Task: estimate the r²SCAN result for Y₃CuGeS₇ (space group #173).
Answer: C11 130 GPa, C12 41.7 GPa, C13 54.3 GPa, C33 65.0 GPa and C44 39.9 GPa

Task: estimate the r2SCAN+rVV10 result for C₁₇H₂₃NO₄ (space group #1).
Answer: C44 9.7 GPa, C55 8.8 GPa, C66 8.0 GPa, C14 0.1 GPa, C15 -0.5 GPa and C16 -0.9 GPa

Q: What does r2SCAN+rVV10 give for C₆H₄AgN₅ (space group #2)?
A: The C45 is 3.2 GPa, the C46 is 0.4 GPa and the C56 is -3.2 GPa.

Q: What does r2SCAN+U give for Ti₁₁O₁₈ (space group #1)?
A: The C11 is 259 GPa, the C12 is 119 GPa, the C13 is 126 GPa, the C22 is 261 GPa, the C23 is 129 GPa and the C33 is 280 GPa.

Task: estimate the r²SCAN result for La₃Co₄Ni₂ (space group #12).
Answer: C46 -0.2 GPa

Q: What does r²SCAN give for ScZr₂P₂ (space group #127)?
A: The C11 is 236 GPa, the C12 is 70.7 GPa, the C13 is 79.1 GPa, the C33 is 258 GPa, the C44 is 103 GPa and the C66 is 89.1 GPa.

Q: What does r²SCAN give for Mg₃Pt₂In (space group #227)?
A: The C11 is 157 GPa, the C12 is 61.8 GPa and the C44 is 25.8 GPa.

Task: estimate the r²SCAN result for Ba₇Ge₆ (space group #62).
Answer: C44 22.7 GPa, C55 20.3 GPa and C66 19.7 GPa

Task: estimate the r²SCAN result for Y₂NiB₁₀ (space group #55).
Answer: C44 82.1 GPa, C55 87.6 GPa and C66 207 GPa

Q: What does r²SCAN give for La₃Cu₂In₃ (space group #12)?
A: The C44 is 31.5 GPa, the C55 is 15.7 GPa, the C66 is 31.5 GPa, the C15 is 6.7 GPa, the C25 is 3.2 GPa and the C35 is -13.8 GPa.

Q: What does r²SCAN give for Hf3Mn2Co (space group Pmmm)?
A: The C44 is 67.8 GPa, the C55 is 64.1 GPa and the C66 is 66.4 GPa.

Task: estimate the r²SCAN result for NiPd2Cu2 (space group C2/m).
Answer: C46 -10.4 GPa